Simulation summary

- amorphous SiO2, one Xe atom, at one cell's bottleneck, in a ring of 9 Si and 9 O atoms, centred 2.59 Å from the nearest atom of the undisturbed glass, closest contact Xe to O 2.93 Å: PBE0-D3(BJ) on r2SCAN+rVV10 geometries (remark: not checked against measurements; a learned potential made the glass) activation energy of permeability (peak of the lowest-barrier path across the glass, gas-phase reference) 0.65 eV, E_TS − E_min for diffusion (TS: highest point of the easiest path through the glass, min: lowest-energy site) 1.10 eV